Computed values

1. rhombohedral perovskite AlLaO₃, (N_O + N_O) complex, global-minimum configuration found for each charge state: HSE06 (remark: rough, as the host's stress is far from linear; the supercell may bias an open shell's anisotropy; it may have changed its form; not checked against measurements) ΔE_form (-2% biaxial strain, (001) plane, q = +3, E_F at VBM) 682 meV